Computed values

Crystal  Symmetry  Case  Theory  Remark  Result  experiment
KMg4BiP2  R-3m  -  HSE06  -  theoretical least direct gap 1.65 eV  -
Fe2VO5  C2/c  -  a study of an altermagnet's splitting in HSE06 (with r2SCAN+U's k-mesh correction)  from a coarse k-mesh  mean altermagnetic splitting in HSE06 0.243 eV  -
LiCo2O4 spinel  -  -  r²SCAN  -  volume 9 Å³/atom  -
KCoO2  I-42d  transition: Néel  r2SCAN+U fit to orders, Monte Carlo  -  Néel temperature by the fit to orders 677 K  -
TiFe2Co4Al  P4/mmm  -  r²SCAN  -  net magnetic moment 1.4 μB/atom  -
Rb4Bi5Se10  C2/m  -  r2SCAN+rVV10  -  net magnetic moment 0.0 μB/atom  -
Na2PtH2  I4/mmm  no spin  HSE06  -  formation energy -0.4 eV/atom  -
Cs2MnO2  I4/mmm  -  r2SCAN+rVV10  -  energy above competing phases 149 meV/atom  -
BeCr12GeO21  R3  -  r2SCAN+U  -  density 5.16 g/cm³; energy above competing phases 38 meV/atom  -
KCrCl3  C2/c  -  r2SCAN+U+rVV10  -  density 2.73 g/cm³; energy above competing phases 8 meV/atom  -
Al2SnTe4  Pc  -  a learned potential, on a structure that the potential relaxed and DFT didn't  -  volume by a learned potential, on a structure that it relaxed and DFT didn't 33.76 Å³ per atom; formation energy by a learned potential, on a structure that it relaxed and DFT didn't -0.417 eV per atom; energy above rivals by a learned potential, on a structure that it relaxed and DFT didn't 77 meV per atom  -
Sc3CrC4  Immm  -  r²SCAN  -  shear modulus 130.3 GPa; Young's modulus 312 GPa  -
AgI2  R-3m  -  GGA-PBE  -  net magnetic moment 0.0 μB/atom  -
RuOsTe4  P2_1/c  -  r²SCAN  -  energy given off on taking up O2 3.09 eV per molecule; mass that the first step takes up as O2 12.0 %  -
Li3Cu2Cr5Se10  R3m  element: Cu  r2SCAN+rVV10  -  mean binding energy of the Cu 0.33 eV per atom; swelling with the Cu, against the emptied crystal 7.7 %; energy above rivals with all the Cu removed 26 meV per atom; mean binding energy of Cu 0.33 eV; energy above rivals once emptied of Cu 26 meV per atom  -
SrMo2O4  P2/c  -  r2SCAN+U  -  largest atomic moment 1.71 μB; magnetisation 0.00 T  -
La2NiTiO6  P2_1/c  -  r²SCAN  -  density 6.59 g/cm³; energy above competing phases -30 meV/atom; cohesive energy 6.63 eV/atom  -
RbAuTe2  P4/mbm  -  r²SCAN  -  density 6.14 g/cm³; energy above competing phases -26 meV/atom; cohesive energy 2.81 eV/atom  -
RbNaSi2H6  R-3  -  r²SCAN  -  density 1.70 g/cm³; energy above competing phases 43 meV/atom; cohesive energy 2.63 eV/atom  -
NaThPo2  Fm-3m  -  r2SCAN+rVV10  -  density 9.09 g/cm³; energy above competing phases 257 meV/atom; cohesive energy 3.88 eV/atom; states at Fermi level 0.91 per eV per atom  -
Lu3O3(BO3)  P2_1/m  -  GGA-PBE  -  theoretical least direct gap 3.73 eV  -
KGaS2  I-42d  -  GGA-PBE  -  formation energy -1.0 eV/atom  -
dialuminum triselenide  Cc  -  HSEsol  -  theoretical band gap 3.0 eV  Al2Se3 (defect wurtzite, P63mc): band gap = 3.1 eV (300 K)
GdNi3B2  P6/mmm  -  r²SCAN  -  shear modulus 89 GPa; Young's modulus 231 GPa  -